DFT results

* BaGePdSi₂ (space group I4mm): rev-vdW-DF2 B_0 74 GPa
* Al₇Ta₆ (space group R-3m): EAM (force field) B_0 126 GPa
* HfMoN₂ (space group P-6m2): PET-OMAD-S (machine-learned potential) B_0 289 GPa
* CdHg₂S₂Se (space group Cmc2₁): PBEsol B_0 57 GPa
* AgCo₃Ni₂ (space group P-6m2): EAM (force field) B_0 140 GPa
* YBiO4 (space group P2/c): PBEsol B_0 132 GPa
* In2Al5P4Sb3 (space group Cm): PET-OMat-S+D3(BJ) (machine-learned potential) B_0 64 GPa
* CdMgO₆Zn₄ (space group Cmmm): PBEsol (remark: doubtful: it relaxed to a cell whose proportions differ from the given one's by over 8%) B_0 171 GPa
* Y5GaAl4 (space group P4/mmm): PBEsol B_0 69 GPa
* AgCuAlGaSe4 (space group Pm): r2SCAN B_0 64 GPa
* AsBa₃Be₃H₃P₂ (space group R3): HSE06 B_0 60 GPa
* LaPt₂Zn₂ (space group I4/mmm): PBEsol B_0 119 GPa
* MgSTe₃Zn₃ (space group Pm): SOGGA B_0 51 GPa
* AgBa₂ (space group P-3m1): SevenNet-l3i5 (machine-learned potential) B_0 43 GPa
* Hg₂PdZr (space group P4/mmm): r2SCAN B_0 117 GPa
* Bi₂In₆SbSe₃ (space group C2/m): PET-MAD-S 1.6 (machine-learned potential) B_0 57 GPa
* O₅Sr₂Y₂ (space group C2/m): r2SCAN B_0 117 GPa
* La5SiTe4 (space group I4/m): MACE-MPA-0 (machine-learned potential) B_0 52 GPa
* Na₂S₄SbSc (space group P2/m): PET-OMat-S+D3(BJ) (machine-learned potential) B_0 52 GPa
* Pt₄Sr₃Y₂ (space group C2/m): PET-OMAD-S (machine-learned potential) B_0 53 GPa
* Co₅Ni₂ (space group C2/m): EAM (force field) B_0 220 GPa
* As₂GaIn₄P₃ (space group Imm2): PBEsol B_0 64 GPa
* Ag₃Al₂Ga₆InLa₃ (space group F222): MACE-MPA-0 (machine-learned potential) B_0 71 GPa
* CoMo₄Nb₅ (space group P4/mmm): PET-OMat-S (machine-learned potential) B_0 204 GPa
* Ag₅Cu (space group Amm2): PBEsol B_0 123 GPa
* IrPdNi4Ge4Si2 (space group I4mm): PBEsol B_0 161 GPa
* CoPd₄Pt₄ (space group Cm): EAM (force field) B_0 270 GPa
* AsNbP₂Ta₂ (space group Amm2): PBEsol B_0 201 GPa
* CaIrP (space group P213): PBEsol B_0 111 GPa
* BaCaOSb₂Sr₂ (space group I4mm): HSE06 B_0 36 GPa
* As₃Cs₂K₂Mg₄Sb (space group I4mm): PET-MAD-S 1.6 (machine-learned potential) B_0 21 GPa
* Ga₂MgNi₂Y (space group P-3m1): SevenNet-l3i5 (machine-learned potential) B_0 99 GPa